DFT results

* tetragonal CrW$_{5}$Pt$_{2}$ (space group P-4m2): SevenNet-0 (machine-learned potential) Hill shear modulus 58.66 GPa, Hill-averaged Young's modulus 165.5 GPa, frequency of the highest optical mode at Γ in the computed cell 236.2 1/cm, formation energy referenced to the Pm-3n phases of Cr$_{3}$Pt and W$_{3}$Pt -1.318 meV/atom, ν (Hill average) 0.411, longitudinal acoustic velocity (polycrystalline average) 4.628 km s⁻¹
* tetragonal Nb$_{2}$Mo$_{3}$ (space group P4/mmm), $\mathrm{H_{i}}$ (q = 0) defect, 40-atom cell, Mo-rich: r2SCAN+rVV10 (remark: doubtful: it includes the strain energy of another functional's geometry) E$_{f}$ -0.16 eV
* tetragonal U$_{2}$Ni$_{2}$In(100) slab (space group P4/mbm), 3.7 Å film: DFT (LDA) DOS within ~0.2 eV of E$_{F}$ 2.326 states/eV per atom, degree of spin polarisation around E$_{F}$ 45.14 %, largest local spin magnetic moment μ$_{spin}$ 1.152 Bohr magnetons
* monoclinic Fr$_{8}$Hg$_{2}$As$_{3}$P (space group Pm): DFT-r2SCAN electron band mass 0.24 m₀
* monoclinic AgBi$_{2}$S$_{3}$Cl(010) slab (space group P2$_{1}$/m), 6.0 Å film: HSE06@PBE theoretical lowest direct bandgap 1.917 eV
* Mg2CuAl (space group P63/mmc): vdW-DF DOS within ~0.2 eV of E$_{F}$ 0.260 states/eV per atom
* orthorhombic YSc$_{2}$N$_{3}$(100) slab (space group Pmmn), 9.7 Å film: DFT-HSE06 theoretical lowest direct bandgap 1.573 eV
* YFBr2 (space group Immm), sheet, 1 layer: HSEsol ionization potential (IP) 8.30 eV
* Co2AgAl3 (space group P4/mmm), (110) surface, 6.0 Å film: DFT-PBEsol average nearest-neighbor distance ⟨d$_{NN}$⟩ 2.477 angstrom, film thickness measured between the outermost atomic centers 4.209 angstrom, shortest interatomic contact 2.368 angstrom
* monoclinic Sc$_{2}$CuSe (space group P2$_{1}$/m), $\mathrm{Te_{Se}}$ defect, 1 in 8: HSEsol DOS within ~0.4 eV of E$_{F}$ 0.485 states/eV per atom
* monoclinic Hf$_{8}$C$_{4}$N$_{3}$ (space group C2/m), $\mathrm{Zr_{Hf}}$ defect (next to 4 C and 1 N), 1 in 16: DFT-r2SCAN DOS within ~0.4 eV of E$_{F}$ 0.231 states/eV per atom
* orthorhombic Ca$_{2}$MnAlO$_{5}$ (space group Ima2): PBEsol+DMFT highest long-lived on-site d-electron moment in the paramagnetic (PM) phase 3.872 Bohr magnetons, maximum short-time (τ = 0) d-shell moment 3.956 Bohr magnetons
* YB2C (space group Pbam), (010) surface, 13.6 Å film: MS-PBEl (remark: doubtful: it includes the strain energy of another functional's geometry) surface energy σ 2.58 J/m²
* trigonal EuMg$_{2}$Sb$_{2}$ (space group P-3m1), $\mathrm{La_{Eu}}$ defect, 1 in 6: DFT-HSE06 (remark: doubtful: it includes the strain energy of another functional's geometry) substitution energy 0.27 eV
* hexagonal Sc$_{3}$Rh$_{2}$In$_{3}$(10-10) slab (space group P-62m), 12.8 Å film: HISS (remark: doubtful: it includes the strain energy of another functional's geometry) surface energy σ 1.56 J/m²
* L12 TiPd3 (space group Pm-3m): LDA (VWN) DOS within ~0.4 eV of E$_{F}$ 0.911 states/eV per atom
* tetragonal NaHg$_{2}$GaO$_{4}$ (space group I-42m): MACE-MPA-0+D3(BJ) (machine-learned potential) heat of formation -1.19 eV atom⁻¹
* orthorhombic HfAuIn(001) slab (space group Cmcm), 6.8 Å film: mBEEF theoretical E$_{g}$ 0.00 eV
* rhombohedral La$_{2}$PtAl(11-20) slab (space group R3m), 13.6 Å film: DFT-r2SCAN average nearest-neighbor distance ⟨d$_{NN}$⟩ 2.801 angstrom, film thickness measured between the outermost atomic centers 11.76 angstrom, shortest interatomic contact 2.524 angstrom
* orthorhombic LaCo$_{2}$Zn$_{5}$ (space group Immm): r2SCAN+rVV10 theoretical E$_{g}$ 0.00 eV
* Ba2CaS3 (space group Immm), (100) surface, 8.6 Å film: DFT (LDA) electron affinity χ 1.46 eV
* monoclinic Hf$_{2}$Co$_{4}$Ga$_{3}$ (space group C2/m): DFT-r2SCAN DOS within ~0.2 eV of E$_{F}$ 0.372 states/eV per atom, degree of spin polarisation around E$_{F}$ 43.41 %, largest local spin magnetic moment μ$_{spin}$ 1.024 Bohr magnetons
* tetragonal Nb$_{2}$PdSi$_{2}$ (space group P4/mbm): WC DOS within ~0.2 eV of E$_{F}$ 0.559 states/eV per atom
* wolframite-type scandium tantalate: DD-PBE0 theoretical widest DOS gap near the Fermi level E$_{F}$ 6.255 eV, theoretical E$_{gap}$ (HOMO-LUMO) 6.255 eV